DFT results

Crystal & Space group & Functional & Cell volume per atom [Å³ per atom] \\
\hline
CoNiCu$_{5}$ intermetallic & C2/c, No. 15 & MACE-MPA-0 (machine-learned potential) & 11.7 \\
nickel gallium boride (Ni$_{3}$GaB) & R$\bar{3}$m, No. 166 & GGA-PBEsol & 10.7 \\
TiMo$_{2}$NbTe$_{7}$Se & Pm, No. 6 & rev-vdW-DF2 & 25.3 \\
K$_{3}$RbCd$_{2}$Cl$_{4}$Br$_{4}$ & Amm2, No. 38 & r²SCAN & 32.2 \\